PBEsol run on silicon (Fd-3m, no. 227), under (111)[11-2] shear, all other stress components relaxed (remark: not checked against measurements) finished: engineering shear strain at peak shear stress = 28 %
RPBE run on copper (Fm-3m, no. 225), under (001)[110] shear, all other stress components relaxed (remark: not checked against measurements; in r2SCAN an instability sets in before the peak) finished: engineering shear strain at peak shear stress = 22.8 %
r²SCAN run on tantalum mononitride (P-6m2, no. 187), WC-type crystal, [-12-10] shear loading on (10-11), cell otherwise free to relax (remark: not checked against measurements) finished: engineering shear strain at peak shear stress = 17.5 %
RPBE run on zinc(II) oxide (P63mc, no. 186), hexagonal wurtzite, shear plane (10-11), shear direction [-12-10], cell otherwise free to deform (remark: not checked against measurements) finished: engineering shear strain at peak shear stress = 28 %